r2SCAN+U shifted to the HSE06 gap gives LaCrSbO6 (Cc, #9) a photon energy hν at the 1 per micron onset of direct absorption of 2.90 eV, a calculated offset of the absorption onset above the band gap of 0.10 eV, a photon energy hν at the 10 per micron onset of direct absorption of 3.82 eV, an α_dir(589 nm) of 0.00 per μm and a photovoltaic efficiency limit of a 0.5 μm film from direct optical transitions of 4.1 %.
DFT-r2SCAN gives SrMn4P2 (Cmmm, #65) a ρλ product along the least favorable axis of 161 ×10⁻¹⁶ Ω m².
r2SCAN+rVV10 predicts that BaAg2BiAs (P4/nmm, #129) has a calculated band gap including spin-orbit coupling of 0.00 eV.
DFT-r2SCAN predicts that V4W (R-3m, #166) has an incompressibility K of 181 GPa.
DFT-r2SCAN gives Zr2Cd (I4/mmm, #139) an elastic shear modulus of 33.3 GPa, a modulus of elasticity of 88.5 GPa, a Poisson's ratio (μ) of 0.33, a ρ_calc of 7.34 g/cc, an incompressibility K of 85.2 GPa and a universal anisotropy of 2.0.
DFT-r2SCAN predicts that Tl2(HF2)2F (P-1) has a VB1–VB2 splitting of 0.00 eV.
DFT-r2SCAN predicts that Li3Y2BiSe6 (C2/m, #12) has a conduction-band effective mass of 0.66 m0.
DFT-r2SCAN predicts that Cu2ZrTeSe2 (C2/m, #12) has an elastic tensor component C46 of 2.0 GPa.